Computed values

crystal, space group, case, method, remark, result, experiment
Ga2AsP, Pmc2_1, -, PET-OMAD-S+D3(BJ) (machine-learned potential), -, "arithmetic mean of the Voigt and Reuss shear moduli 41.66 GPa; Young's modulus (Voigt–Reuss–Hill average) 106.1 GPa; Hill-averaged Poisson ratio 0.273; hardness (Vickers, empirical estimate) 6.291 GPa; longitudinal sound velocity vl (polycrystalline) 5.207 km s⁻¹; transverse acoustic velocity vT in polycrystalline form 2.910 km s⁻¹", -
ZrRuCoAl, F-43m, -, MACE-MPA-0 (machine-learned potential), -, arithmetic mean of the Voigt and Reuss shear moduli 94.93 GPa; Young's modulus (Voigt–Reuss–Hill average) 242.7 GPa; C11 299.1 GPa; C12 124.1 GPa; C44 100.2 GPa; Hill-averaged Poisson ratio 0.278, -
ZnTe, R3m, -, PET-OMat-S (machine-learned potential), -, arithmetic mean of the Voigt and Reuss shear moduli 20.27 GPa; Young's modulus (Voigt–Reuss–Hill average) 52.17 GPa; C11 70.17 GPa; C12 30.78 GPa; C13 20.47 GPa; C33 83.25 GPa, "ZnTe (F-43m): shear modulus 23.5 GPa, Young's modulus 60 GPa (polycrystal, 298 K)"
MnNi8Pt2Pd, Amm2, -, MACE-MPA-0 (machine-learned potential), -, arithmetic mean of the Voigt and Reuss shear moduli 92.41 GPa; Young's modulus (Voigt–Reuss–Hill average) 239.7 GPa; Hill-averaged Poisson ratio 0.297; longitudinal sound velocity vl (polycrystalline) 5.292 km s⁻¹; transverse acoustic velocity vT in polycrystalline form 2.846 km s⁻¹; θD from the mean sound velocity 408.9 K, -
CoCu, Pmma, at 20 GPa, EAM (force field), -, arithmetic mean of the Voigt and Reuss shear moduli 89.76 GPa; Young's modulus (Voigt–Reuss–Hill average) 239.7 GPa; Hill-averaged Poisson ratio 0.335; longitudinal sound velocity vl (polycrystalline) 6.074 km s⁻¹; transverse acoustic velocity vT in polycrystalline form 3.025 km s⁻¹; θD from the mean sound velocity 463.4 K, -
CdS, R3m, -, Stillinger-Weber (force field), -, arithmetic mean of the Voigt and Reuss shear moduli 41.70 GPa; Young's modulus (Voigt–Reuss–Hill average) 101.9 GPa; C11 118.8 GPa; C12 34.35 GPa; C13 30.00 GPa; C33 123.2 GPa, "CdS (P63mc): shear modulus 15 GPa, Young's modulus 42 GPa"
Na2Pt3O4, Immm, -, MACE-MPA-0 (machine-learned potential), -, arithmetic mean of the Voigt and Reuss shear moduli 26.55 GPa; Young's modulus (Voigt–Reuss–Hill average) 73.27 GPa; Hill-averaged Poisson ratio 0.380; longitudinal sound velocity vl (polycrystalline) 3.698 km s⁻¹; transverse acoustic velocity vT in polycrystalline form 1.627 km s⁻¹; θD from the mean sound velocity 233.8 K, -
Nb2AgO6, P-1, -, PET-OMat-S (machine-learned potential), -, arithmetic mean of the Voigt and Reuss shear moduli 42.59 GPa; Young's modulus (Voigt–Reuss–Hill average) 111.4 GPa; Hill-averaged Poisson ratio 0.308; longitudinal sound velocity vl (polycrystalline) 5.463 km s⁻¹; transverse acoustic velocity vT in polycrystalline form 2.876 km s⁻¹; θD from the mean sound velocity 397.6 K, -
Mg2Zn5STe6, Cm, -, PET-MAD-S 1.6 (machine-learned potential), -, arithmetic mean of the Voigt and Reuss shear moduli 21.00 GPa; Young's modulus (Voigt–Reuss–Hill average) 54.55 GPa; Hill-averaged Poisson ratio 0.299; longitudinal sound velocity vl (polycrystalline) 3.867 km s⁻¹; transverse acoustic velocity vT in polycrystalline form 2.071 km s⁻¹; θD from the mean sound velocity 225.6 K, -
Ti2TaMoGe2, Pmc2_1, -, PET-OMat-S (machine-learned potential), -, arithmetic mean of the Voigt and Reuss shear moduli 91.20 GPa; Young's modulus (Voigt–Reuss–Hill average) 230.6 GPa; Hill-averaged Poisson ratio 0.265; longitudinal sound velocity vl (polycrystalline) 5.726 km s⁻¹; transverse acoustic velocity vT in polycrystalline form 3.240 km s⁻¹; θD from the mean sound velocity 421.4 K, -
Bi2ScS4Cl, C2/m, -, PET-OMAD-S (machine-learned potential), -, arithmetic mean of the Voigt and Reuss shear moduli 29.05 GPa; Young's modulus (Voigt–Reuss–Hill average) 72.75 GPa; Hill-averaged Poisson ratio 0.252; longitudinal sound velocity vl (polycrystalline) 3.872 km s⁻¹; transverse acoustic velocity vT in polycrystalline form 2.229 km s⁻¹; θD from the mean sound velocity 262.0 K, -
HfZrPtTe6, Cm, -, r²SCAN+rVV10, -, arithmetic mean of the Voigt and Reuss shear moduli 17.40 GPa; Young's modulus (Voigt–Reuss–Hill average) 43.37 GPa; Hill-averaged Poisson ratio 0.246, -
LaFe2Ga, P63/mmc, -, PET-OMat-S (machine-learned potential), -, arithmetic mean of the Voigt and Reuss shear moduli 34.99 GPa; Young's modulus (Voigt–Reuss–Hill average) 92.24 GPa; C11 166.8 GPa; C12 75.43 GPa; C13 34.84 GPa; C33 146.0 GPa, -
Hf2Mn4Al3, P-3m1, -, PET-OMat-S (machine-learned potential), -, arithmetic mean of the Voigt and Reuss shear moduli 61.80 GPa; Young's modulus (Voigt–Reuss–Hill average) 162.4 GPa; C11 255.0 GPa; C12 97.87 GPa; C13 78.87 GPa; C33 289.4 GPa, -
SnGeTe4, P-42c, -, DFT-r2SCAN, doubtful: it relaxed to a cell whose proportions differ from the given one's by over 8%, arithmetic mean of the Voigt and Reuss shear moduli 7.33 GPa; Young's modulus (Voigt–Reuss–Hill average) 19.21 GPa; C11 28.24 GPa; C12 4.31 GPa; C13 18.55 GPa, -
NiIr2Cu3, Pmmm, -, SevenNet-l3i5 (machine-learned potential), -, arithmetic mean of the Voigt and Reuss shear moduli 64.70 GPa; Young's modulus (Voigt–Reuss–Hill average) 173.8 GPa; Hill-averaged Poisson ratio 0.344; longitudinal sound velocity vl (polycrystalline) 4.462 km s⁻¹; transverse acoustic velocity vT in polycrystalline form 2.179 km s⁻¹; θD from the mean sound velocity 310.9 K, -
In3Al3As2Sb4, P3m1, -, PET-OMAD-S (machine-learned potential), -, arithmetic mean of the Voigt and Reuss shear moduli 24.15 GPa; Young's modulus (Voigt–Reuss–Hill average) 62.29 GPa; C11 82.89 GPa; C12 36.49 GPa; C13 27.06 GPa; C33 97.34 GPa, -
AgAlGeS4, P1, -, PET-MAD-S 1.6 (machine-learned potential), -, arithmetic mean of the Voigt and Reuss shear moduli 15.09 GPa; Young's modulus (Voigt–Reuss–Hill average) 39.23 GPa; maximum zone-centre vibrational frequency of the computational cell 489.9 cm^-1; ΔE relative to the I-4 configuration 98.65 meV/atom; Hill-averaged Poisson ratio 0.300; longitudinal sound velocity vl (polycrystalline) 3.885 km s⁻¹, -
TiAlCu3, R-3m, R-3m order with 57% unlike pairs, SevenNet-0 (machine-learned potential), -, arithmetic mean of the Voigt and Reuss shear moduli 20.05 GPa; Young's modulus (Voigt–Reuss–Hill average) 57.46 GPa; maximum zone-centre vibrational frequency of the computational cell 294.2 cm^-1; Hill-averaged Poisson ratio 0.433; longitudinal sound velocity vl (polycrystalline) 5.039 km s⁻¹; transverse acoustic velocity vT in polycrystalline form 1.737 km s⁻¹, -
TiGeO4, I-4m2, -, rigid-ion Morse (force field), -, arithmetic mean of the Voigt and Reuss shear moduli 92.62 GPa; Young's modulus (Voigt–Reuss–Hill average) 242.6 GPa; C11 380.2 GPa; C12 171.4 GPa; C13 158.3 GPa; C33 238.6 GPa, -
HfRuI6, P-31m, -, rev-vdW-DF2, -, arithmetic mean of the Voigt and Reuss shear moduli 8.49 GPa; Young's modulus (Voigt–Reuss–Hill average) 20.80 GPa; C11 20.43 GPa; C12 4.45 GPa; C13 6.90 GPa, -
Mo, Fm-3m, -, EAM (force field), doubtful: the cell is unstable against strain in DFT, arithmetic mean of the Voigt and Reuss shear moduli 53.41 GPa; Young's modulus (Voigt–Reuss–Hill average) 141.4 GPa; C11 174.8 GPa; C12 113.8 GPa; C44 77.71 GPa; Hill-averaged Poisson ratio 0.324, "Mo (Im-3m): Poisson's ratio 0.307; Mo (bcc, Im-3m): shear modulus 116 GPa, Young's modulus 320 GPa (293 K)"
TaCo3, I4/mmm, -, MACE-MPA-0 (machine-learned potential), -, arithmetic mean of the Voigt and Reuss shear moduli 96.29 GPa; Young's modulus (Voigt–Reuss–Hill average) 252.0 GPa; C11 294.6 GPa; C12 186.2 GPa; C13 173.9 GPa; C33 320.4 GPa, -
NbNi3Ge2, P6_3/mmc, -, PET-OMat-S (machine-learned potential), -, arithmetic mean of the Voigt and Reuss shear moduli 60.05 GPa; Young's modulus (Voigt–Reuss–Hill average) 161.9 GPa; C11 287.9 GPa; C12 161.0 GPa; C13 114.0 GPa; C33 257.1 GPa, -